Simulation summary

Compound & Symmetry & Case & Functional & Remark & Result \\
\hline
ordered YGa$_{0.5}$In$_{0.5}$N$_2$ & I$\bar{4}$m2 & with the lattice vectors of Y$_2$ScInN$_4$ & GGA-PBE & doubtful & mean electronic dielectric constant ε$_∞$ 10.40; orientationally averaged refractive index in the long-wavelength limit 3.225 \\
Zn$_3$Bi$_2$S$_2$Cl$_8$ & C2/m & - & GGA-PBEsol & - & V/N 23.4 Å³/atom \\
WMoSe2Te2 & P-6m2 & +1.5% uniaxial strain along [1-100] & LAK & - & m$_e$* 0.46 m0 \\
Cr$_3$CBi & Cmcm & - & GGA-PBE & - & theoretical E$_{CBM}$ − E$_{VBM}$ over the mesh k-points only (may exceed the true E$_g$, taken as 0 if below 0.1 eV) 0.00 eV \\
TaMoSe3Te & P3m1 & - & PBE+D3(BJ) & - & V/N 21.5 Å³/atom \\
tetragonal ZrO$_2$ & - & under uniaxial strain of +3% in the [110] direction & GLLB-SC & doubtful & orientationally averaged effective hole mass (harmonic average) 1.343 m0 \\
FePb$_2$TaO$_6$ & Fm$\bar{3}$m & - & PET-OMat-S (machine-learned potential) & not the ground state & V/N 12.7 Å³/atom \\
Ba$_2$FeNbO$_6$ & P4/mmm & ε$_{biax}$ = -2% in the (110) plane & AM05 & not the ground state & density of states N(E) averaged over approximately E$_F$ ± 0.2 eV 0.267 states/eV per atom; spin polarization around the Fermi energy -34.44 %; highest spin moment of any atom 3.171 Bohr magnetons; E$_{strain}$ 8.771 meV per atom; mean in-plane stress (negative in compression) -5.455 GPa \\
TiOCl & - & sheet, +1.2% biaxial strain in its plane & MACE-MPA-0 (machine-learned potential) & - & E$_{strain}$ 2.414 meV per atom; mean normal membrane stress (tension positive) 1.451 N/m \\
AlB$_3$As$_4$ & P$\bar{4}$3m & (001) plane strained biaxially by -4.5%, remaining dimensions unchanged & LDA & - & orientationally averaged effective hole mass (harmonic average) 0.237 m0 \\
TaMo2ReS8 & P-6m2, #187 & - & PBE+D3(BJ) & - & V/N 17.6 Å³/atom \\
RuCuAg & I4mm & (110) plane strained biaxially by +1.5%, remaining dimensions unchanged & r²SCAN & - & density of states N(E) averaged over approximately E$_F$ ± 0.2 eV 0.878 states/eV per atom; Fermi velocity averaged over the Fermi surface 3.987 10⁵ m/s \\